Calculated properties

| crystal | space group | case | theory | remark | result |
|---|---|---|---|---|---|
| Sr2BiVO6 | Cmc2_1 | - | DFT-HSE06 | - | optical dielectric constant 3.49; n 1.87; birefringence 0.148; reflectance R (hν < E_g) 0.092; electronic polarizability 17.9 Å³ per formula unit |
| Ag3InAl2Se6 | I-4 | - | r2SCAN+SOC | The undoped crystal's own electrons and holes change the coefficient by 10 μV/K or more up to 10¹⁸ per cm³ at 900 K, and the second set's often at heavier doping and lower temperature too. Those values hang on the gap, and on giving electrons and holes the same relaxation time. r2SCAN usually makes a gap too narrow. HSE06 gives these bands a gap of 1.75 eV | intrinsic electrical conductivity in the a direction divided by the relaxation time at 900 K 0.0036 ×10¹⁸ per Ω m s; intrinsic electrical conductivity in the c direction divided by the relaxation time at 900 K 0.0037 ×10¹⁸ per Ω m s |
| CaBi2Ta2O9 | Cmc21 | - | DFT-r2SCAN | - | highest polar LO phonon frequency 900 cm⁻¹ |
| matlockite (lead fluorochloride) | P4/nmm | - | DFT-r2SCAN | - | average Pb vibrational frequency ω_av 67 cm⁻¹; average Cl vibrational frequency ω_av 134 cm⁻¹; average F vibrational frequency ω_av 214 cm⁻¹ |
| Sr3TaP3O | Pnma | at 300 K | r2SCAN+rVV10 | - | κ_L,a 4.8 W/(m K); κ_L along b 4.6 W/(m K); lattice thermal conductivity along the c axis 3.2 W/(m K) |
| BiIn2IrO8 | Cmmm | temperature: 600 K | DFT-r2SCAN | - | κ_L 6.9 W/(m K); isotopically pure lattice thermal conductivity 6.9 W/(m K); phonon thermal conductivity for a grain size of 100 nm 5.0 W/(m K); lattice thermal diffusivity α_L 2.3 mm²/s; C_V 3.04 MJ/(m³ K); mode-heat-capacity-weighted average anharmonic linewidth as a percentage of frequency 3.2 |
| YCuOTe | P4/nmm | - | DFT-r2SCAN | - | rms displacement of Y along c at 298 K 0.089 Å; r.m.s. amplitude of thermal vibration of Y transverse to the c-axis at T = 298 K 0.077 Å; rms displacement of Cu along c at 298 K 0.132 Å; r.m.s. amplitude of thermal vibration of Cu transverse to the c-axis at T = 298 K 0.161 Å; rms displacement of O along c at 298 K 0.096 Å; r.m.s. amplitude of thermal vibration of O transverse to the c-axis at T = 298 K 0.077 Å |
| Sr5Al9 | R-3m | - | DFT-r2SCAN | - | λ_ep 0.34; partial λ of the lowest three phonon branches relative to λ_tot 6 %; critical temperature for superconductivity 0.00 K; anisotropic T_c 0.00 K; renormalized Sommerfeld coefficient γ_0(1 + λ_ep) 17 mJ/(K² mol of formula units); density of states at the Fermi level for both spins 0.38 per eV per atom |
| MnFeS2 | P-4m2 | at 600 K | r2SCAN+rVV10 | - | median group velocity of heat-carrying phonons along the direction of lowest thermal conductivity 1.2 km s⁻¹; median heat-carrier lifetime in the least thermally conductive direction 11 ps |
| KNO3 phase IV | Pnma | - | DFT-r2SCAN | without LO-TO splitting | highest Γ-point phonon frequency 1432 cm⁻¹ |
| ZnBe2Se3 | Cc | - | DFT-r2SCAN | signs depend on the cell's orientation | r33^ion 0.48 pm/V; r21^ion 0.27 pm/V; r62^ion 0.32 pm/V; r11^ion -0.36 pm/V; r51^ion -0.19 pm/V; r23^ion -0.22 pm/V |
| AlSiSe | R-3m | temperature: 600 K | r2SCAN+rVV10 | - | κ_L 13 W/(m K); isotopically pure lattice thermal conductivity 13 W/(m K); phonon thermal conductivity for a grain size of 100 nm 7.1 W/(m K); lattice thermal diffusivity α_L 7.4 mm²/s; C_V 1.70 MJ/(m³ K); mode-heat-capacity-weighted average anharmonic linewidth as a percentage of frequency 1.1 |